Computed values

| crystal | case | method | remark | result |
|---|---|---|---|---|
| bare WC(0001), ending in W | ordered monolayer of the carboxylic acid C11H5F17O2 (R-COOH → RCOO* + ½ H2, R = 1H,1H,2H,2H-perfluorodecyl) | optB88-vdW on rev-vdW-DF2 geometries | this kind of calculation missed its lab check; at one density or more, a carboxylate has bent over, and binds through its carbon too | coverage Γ of lowest E per molecule (tested at 2.28, 2.73 and 3.42) 3.42 molecules/nm² |
| uncoated GaN(10-10) substrate | ordered monolayer of the carboxylic acid C12H22O2 (R-COOH → RCOO* + H*, R = undec-10-enyl, H* on a surface anion) | rev-vdW-DF2 | this kind of calculation missed its lab check | coverage Γ of lowest E per molecule (tested at 2.43, 3.04 and 4.06) 3.04 molecules/nm² |